| compound | symmetry | system | theory | remark | theoretical band gap [eV] |
|---|---|---|---|---|---|
| barium ruthenium arsenide (BaRuAs) | P4/nmm, no. 129 | biaxial ε_∥ = +2%, (001) plane | DFT-PBEsol | - | 0.00 |
| intermetallic TiAgZnIn | Cmm2, no. 35 | - | DFT-HSE06 | - | 0.00 |
| Co2NiGe2 | R3m | at 4 GPa | HSE12 | - | 0.00 |
| CsCl-type FeV | - | - | DFT-HSE06 | doubtful | 0.00 |
| CaSiTeO₆ | P-6c2, no. 188 | +4.5% [0001] uniaxial strain, lateral dimensions fixed | DFT-PBEsol | - | 3.34 |
| ordered Al₀.₅In₀.₅O | I4mm, no. 107 | [110] axis strained uniaxially by +2% | DFT-PBEsol | - | 2.12 |
| Al₂Si₂O₇ | C2/m, no. 12 | - | DFT-HSE06 | - | 7.35 |
| ordered Mg₀.₅Zn₀.₅Se | P-4m2, no. 115 | superlattice, 4/4 stacking | RS-DDH | - | 2.95 |